Simulation summary

interstitial Cl at the Al(001)/Si(001) interface, 1.69×10¹⁴/cm²
functional: HSE06
remark: the contact is strongly strained; a lone dopant may differ; an idealized interface; the same calculation in r2SCAN failed its lab check
E_rel of an interstitial in bulk Si vs. the main interface site: 3.23 eV
interfacial interstitial energy relative to the main interface site: 0.00 eV
interface Al-site substitution energy relative to the main interface site: -0.02 eV
E_rel of an interstitial in bulk Al vs. the main interface site: 1.91 eV

Se replacing Si at the interface between Si(110) and SiO2, abrupt interface structure, 1.59×10¹⁴/cm²
functional: HSE06
remark: another sort of site lies lower; energies inside the oxide are probably several eV too high; an idealized interface; this method failed its lab check
relative energy when substituting for Si in the bulk-like region of Si (main interface site = 0): 1.33 eV
site energy w.r.t. the main interface site (substitutional, 1st Si atomic layer): 0.00 eV
interface O-site substitution energy relative to the main interface site: -1.39 eV
site energy when replacing silicon in the interior of SiO2, with the main interface site taken as zero: 7.84 eV